{"formula": "Si₂V", "sg": "Ccce, #68", "case": "spin-orbit: if heavy", "xc": "isotropic Eliashberg theory in r²SCAN", "isotropic Eliashberg Tc (r2SCAN, SOC-corrected where applicable) [K]": 0.4}
{"formula": "B₄NbTi", "sg": "P6/mmm, #191", "case": "spin-orbit: if heavy", "xc": "isotropic Eliashberg theory in r²SCAN", "isotropic Eliashberg Tc (r2SCAN, SOC-corrected where applicable) [K]": 0.0}
{"formula": "BaNb₃O₆", "sg": "P6̄2m, #189", "case": "spin-orbit: if heavy", "xc": "isotropic Eliashberg theory in r²SCAN", "isotropic Eliashberg Tc (r2SCAN, SOC-corrected where applicable) [K]": 0.0}
{"formula": "As₃NNb₄", "sg": "P6₃/mmc, #194", "case": "spin-orbit: if heavy", "xc": "isotropic Eliashberg theory in r²SCAN", "isotropic Eliashberg Tc (r2SCAN, SOC-corrected where applicable) [K]": 0.9}